Simulation summary

tetragonal AgIn$_5$S$_8$ in P-42m by DFT-r2SCAN → hole eff. mass (directional harmonic avg.) 1.316 m0